Calculated properties

| compound | system | method | remark | result |
|---|---|---|---|---|
| clean (2 × 1) Si(001) surface | band of the antisymmetric C-H stretch of CH3 bonded to Si (2 modes per cell) at the reacting site after the step SiH3CH3(g) → SiH2CH3* + H* (at neighbouring atoms of two dimers in one row (bare Ge and bare Ge)), in-plane cell area of 2.4 nm² | GGA-PBEsol | the product may have lower forms | intensity-weighted average harmonic wavenumber 3033 cm^-1 |
| aqueous-phase acid hydrolysis by H3O⁺ of the Si–O linkage in aluminum silicate modeled as the cluster Si(OH)3-OAl(OH)2(H2O) | 3 additional explicit water molecules, 1 M etchant, associative pathway, not the lowest path found | ωB97M-V/C-PCM//B3LYP-D4 | this method missed its lab check; the metal has fewer neighbors than in many solids, so may react far more easily than its film; the metal may hold too few waters; forms with a further bridge, which can be much lower, were left out | effective activation Gibbs energy at 25 °C (maximum rise above the lowest preceding minimum, reactants included) 83.9 kJ mol⁻¹ |